Within r²SCAN+rVV10, an orthorhombic (Pca2_1) Hf0.5Zr0.5O2(111) ferroelectric capacitor with Ru(0001) electrodes at zero bias (6 cation planes thick, ordered alloy, hcp Ru strained to fit the film, abrupt single-domain model, polarization counted from cubic fluorite, polarized from bottom to top, with one added O atom in the top electrode, one per 45 Å², neutral cell) (remark: not checked against measurements) is found to have a distance from the added O to the nearest Ru (after relaxation) of 1.91 Å.